Formula & System & Theory & Remark & Result \\
\hline
a free-standing (101) film of 8 cation layers cut from non-polar orthorhombic (Pbcn) Hf0.5Zr0.5O2 & indexed on a 4.9 × 5.7 × 5.2 Å cell, Hf and Zr in alternate planes, with 2 H2O taken up on each face per 41 Å² cell & one-shot HSE06 on r2SCAN+rVV10 orbitals and geometries & the same calculation in r2SCAN+rVV10 missed its lab check; the bare film is only metastable; it may have no barrier to the lower form; only metastable & integral adsorption energy per H$_2$O, starting from the uncovered film (negative for exothermic uptake) -1.551 eV \\
free-standing HfO$_2$ slab (parent phase: polar orthorhombic Pca21, orientation: (100), cation layers: 6) & polar axis: c, surface substitution: one O by 2 Cl, substitutions per face: 1, cell area: 25 Å² & LDA on r2SCAN+rVV10 geometries & not checked against measurements; the bare film is only metastable & E(products) − E(reactants) per O replaced by 2 Cl when the clean slab reacts with HCl and liberates H$_2$O -1.330 eV \\
isolated slab with 8 metal-atom layers built from bulk P42/nmc ZrO$_2$ in the (112) orientation & orientation given for a 3.6 × 3.6 × 5.2 Å bulk cell, excess oxygen bound as peroxide, 1 O per 37 Å² cell on each surface & PBEsol on r2SCAN+rVV10 geometries & not checked against measurements; the bare film is only metastable & E$_{ads}$ per O bound as peroxide (vs. bare film + O$_2$, negative if favorable) -0.510 eV \\